DFT results

Task: estimate the r2SCAN meta-GGA result for MgB2GeN4 (I-42m) (-1.2% [100] uniaxial strain) (remark: without LO-TO splitting).
Answer: top optical phonon 942 cm-1

Q: What does r2SCAN meta-GGA give for Ca4AsTe2Cl (I4/mmm)?
A: The volume is 30 Å³/atom.

Task: estimate the SevenNet-l3i5 (machine-learned potential) result for CsEuS2 (P63/mmc).
Answer: energy of formation -1.5 eV/atom

Q: What does r2SCAN meta-GGA give for InGeI2Br (Cm) (remark: without LO-TO splitting)?
A: The top optical phonon is 196 cm-1.